Simulation summary

We ran rev-vdW-DF2 on Rh(110) with one Rh atom 1.2 Å below the surface replaced by Pt (remark: this method missed its lab check on pure metals) and found that its Pt-for-Rh substitution energy vs. solid platinum and rhodium is -0.15 eV and its ΔE_seg (this site minus the equivalent site at 5.2 Å depth) is -0.12 eV.
We ran rev-vdW-DF2 on the band of the antisymmetric N-H stretch of hydrogen-bonded NH2 bonded to two Si (one mode per cell) at the reacting site after the step N-MoF5* + NH3 → N-MoF4(NH2)* + HF (earlier: MoF6 binds at N-H and loses F as HF; one surface proton had also moved) on β-phase Si3N4 (0001) surface with areal densities of 6.0 NH2/nm² and 6.0 NH/nm² (computational cell 1.5 nm² in area) (remark: such values missed their lab check in r2SCAN+rVV10; the product may have lower forms) and found that its harmonic vibrational frequency is 2964 cm^-1.